Simulation summary

MnP-type NiSi(010)/12.3 C atoms per nm²/MnP-type NiSi(010) junction, bottom-to-top order, close-packed directions parallel
functional: r2SCAN
remark: this method missed its lab check; an idealized interface; the parted faces rebuild; a lower structure may exist
W_sep at the weakest cut: 2.57 J m⁻²

hydroxylated monoclinic-phase ZrO2 (-111), bridging OH site density 4.5 per nm², reaction O-H* + ZrCp(NMe2)3 → O-Zr(C5H5)(NMe2)2* + HNMe2 (first ligand exchange), 1.33 nm² surface cell
functional: r2SCAN+rVV10
remark: the saddle covers only part of the step; the saddle may be that of another motion
R(H-N) in the transition-state geometry, new bond: 1.02 Å
R(Zr-O) in the transition-state geometry, new bond: 3.41 Å
transition-state interatomic distance of the O–H bond broken in the reaction: 3.32 Å
transition-state interatomic distance of the Zr–N bond broken in the reaction: 3.33 Å
lower limit of the transition-state imaginary frequency: 48 1/cm